DFT results

| Crystal | Case | Theory | Remark | N 1s core-level binding energy (CLBE, from the surface's pre-adsorption vacuum level, aligned to one measured peak) [eV] |
|---|---|---|---|---|
| am-SiO$_{2}$ with a surface OH concentration of 4.1 per nm² | N atom (in a molecule with no bond to the surface; bonded to 2 C and Sn; one of 3 alike) of intact adsorbed Sn(NMe2)4, surface coverage 0.69 nm⁻² | PBEsol ΔSCF on r²SCAN+rVV10 geometries | its lab check passed, but had no case like this; one small patch, and a learned potential made the glass; the surface is metastable, as it has a lower form; at best metastable, as a reacted form is lower | 404.21 |